Simulation summary

We ran PBEsol+DMFT on tantalum titanium manganese boride (TaTiMn4B2) (Amm2) (+2.4% uniaxial strain along [100], other dimensions held) and found that its largest screened d-shell local moment in the paramagnetic phase is 0.454 Bohr magnetons, its max. d-shell μ_inst is 1.987 Bohr magnetons and its quasiparticle mass renormalization is 1.479.
When Ruddlesden–Popper V2Sr3O7 (at 1.5 GPa) is calculated with PBEsol+DMFT, the largest screened d-shell local moment in the paramagnetic phase is 0.467 Bohr magnetons, the max. d-shell μ_inst is 1.578 Bohr magnetons and the quasiparticle mass renormalization is 1.726.
We ran PBEsol+DMFT on intermetallic BaPd2Ga (R-3m) (-1.5% biaxial strain in the (0001) plane) and found that its largest screened d-shell local moment in the paramagnetic phase is 0.004 Bohr magnetons, its max. d-shell μ_inst is 0.604 Bohr magnetons and its quasiparticle mass renormalization is 1.006.
When WVSi2C4 (P3m1) is calculated with PBEsol+DMFT, the largest screened d-shell local moment in the paramagnetic phase is 0.076 Bohr magnetons, the max. d-shell μ_inst is 1.675 Bohr magnetons and the quasiparticle mass renormalization is 1.051.
We ran PBEsol+DMFT on intermetallic Fe3Pd (Immm) and found that its largest screened d-shell local moment in the paramagnetic phase is 2.354 Bohr magnetons and its max. d-shell μ_inst is 2.646 Bohr magnetons.
We ran PBEsol+DMFT on magnesium ruthenium phosphide (MgRu2P) (Cmcm) and found that its largest screened d-shell local moment in the paramagnetic phase is 0.116 Bohr magnetons, its max. d-shell μ_inst is 1.406 Bohr magnetons and its quasiparticle mass renormalization is 1.215.
We ran PBEsol+DMFT on iron gallium germanide (Fe6GaGe) (P4/mmm) (-1.5% biaxial strain in the (001) plane) and found that its largest screened d-shell local moment in the paramagnetic phase is 1.642 Bohr magnetons and its max. d-shell μ_inst is 2.240 Bohr magnetons.
We ran PBEsol+DMFT on Mn4MgS3Se2 (R3m) (on the lattice of MgCd4S3Se2) and found that its largest screened d-shell local moment in the paramagnetic phase is 4.842 Bohr magnetons and its max. d-shell μ_inst is 4.858 Bohr magnetons.
When VBBiO (P4/nmm) is calculated with PBEsol+DMFT, the largest screened d-shell local moment in the paramagnetic phase is 1.989 Bohr magnetons and the max. d-shell μ_inst is 2.360 Bohr magnetons.
We ran PBEsol+DMFT on nickel tin arsenide (Ni5SnAs2) (Immm) and found that its largest screened d-shell local moment in the paramagnetic phase is 0.072 Bohr magnetons, its max. d-shell μ_inst is 0.988 Bohr magnetons and its quasiparticle mass renormalization is 1.327.
We ran PBEsol+DMFT on CoIrGe2Si2 (R-3m) and found that its largest screened d-shell local moment in the paramagnetic phase is 0.057 Bohr magnetons, its max. d-shell μ_inst is 1.300 Bohr magnetons and its quasiparticle mass renormalization is 1.047.
We ran PBEsol+DMFT on intermetallic MnAl2 (P4/mmm) and found that its largest screened d-shell local moment in the paramagnetic phase is 1.124 Bohr magnetons, its max. d-shell μ_inst is 2.177 Bohr magnetons and its quasiparticle mass renormalization is 2.522.
When RbCrTe2 (C2/c) is calculated with PBEsol+DMFT, the largest screened d-shell local moment in the paramagnetic phase is 3.341 Bohr magnetons and the max. d-shell μ_inst is 3.615 Bohr magnetons.
When NbRb2Br2I4 (C2/m) (+1.5% uniaxial strain along [100], other dimensions held) is calculated with PBEsol+DMFT, the largest screened d-shell local moment in the paramagnetic phase is 0.983 Bohr magnetons and the max. d-shell μ_inst is 1.721 Bohr magnetons.
When barium titanium oxide (BaTi4O9) (Pmmn) is calculated with PBEsol+DMFT, the largest screened d-shell local moment in the paramagnetic phase is 0.018 Bohr magnetons and the max. d-shell μ_inst is 1.185 Bohr magnetons.
We ran PBEsol+DMFT on intermetallic Fe4Co8In3Ga (Pm-3m) and found that its largest screened d-shell local moment in the paramagnetic phase is 2.676 Bohr magnetons and its max. d-shell μ_inst is 2.845 Bohr magnetons.